Simulation summary

Crystal, Symmetry, Theory, a [Å], Unit-cell parameter c [Å]
SrCaMo2O8, I-4m2, HSE06, 7.547, 6.724